Calculated properties

compound; case; theory; remark; result
O dangling bond (backed by one Si) with added H near the interface of amorphous SiO2 on monolayer MoS2; 0.5 angstroms inside the SiO2 (amorphous) from interface 1; HISS; "one site in one model; a lower structure may be missing; the same calculation in HSE06 missed its lab check"; passivation ΔE referenced to molecular H2, midgap Fermi level of single-layer MoS2, negative if exothermic -2.80 eV
a Si dangling bond (backed by two C and one O) with added H near the interface of SiO2 on 3C-SiC(001); 0.8 Å into the 3C-SiC from interface 2; r²SCAN; "one site in one model; a lower structure may be missing; the same calculation in HSE06 missed its lab check"; passivation reaction energy (negative if exothermic) exchanging atoms with H2 molecules (Fermi level at mid-gap of 3C-SiC) -0.49 eV
an O vacancy with added H near the interface of SiO2 on Si(001) (model 3); 0.3 Å into the Si from interface 1; HSE06; "one site in one model; not checked against measurements"; passivation reaction energy ΔEr (products minus reactants, H2 molecules as the atom reservoir, EF at mid-gap of Si) 0.32 eV
V_O–H pair near the SiO2/GaN heterointerface on the polar faces; interface 1 between GaN (Ga face, (0001)) and amorphous SiO2, 1.2 Å into the SiO2; r²SCAN; "one site in one model; includes a wider rearrangement of the stack; not checked against measurements"; passivation energy referenced to molecular H2 (negative = exothermic, EF at mid-gap of GaN) -0.43 eV
(C_O + H) near the a-SiO2/a-InGaZnO4 interface (model 2); 1.9 angstroms inside the InGaZnO4 (amorphous) from interface 1; HSE06; "one site in one model; includes a wider rearrangement of the stack; an unsure charge correction; the passivant doesn't stay bonded at the defect; its depth differs with its charge; not checked against measurements"; ΔE of the passivation reaction with H2 molecules as reference, EF = midgap of a-InGaZnO4 (ΔE < 0 exothermic) -1.95 eV